DFT results

Cl/Au(111) with 20.6 Cl atoms nm⁻² adsorbed on the originally clean surface (0.87 nm² cell) was studied in r2SCAN+rVV10 (remark: a lower structure may exist; a rebuilt layer, which a real surface needn't reach), where its average Bader charge of added Cl bonded to 2 Au, at least one of which lies more than 0.6 Å above it equals -0.34 e and its mean bonded Cl–Au interatomic distance for introduced chlorine (coordinated by 2 Au, at least one exceeding its height by more than 0.6 Å) equals 2.459 Å.